DFT results

crystal  symmetry  case  theory  longest Cd–neighbour distance in the first coordination sphere [Å]  out-of-plane strain normal to (001) [%]
cadmium strontium rhodium oxide (CdSr2RhO5)  Immm  under biaxial strain of -1.5% in the (001) plane  r²SCAN  2.917  0.809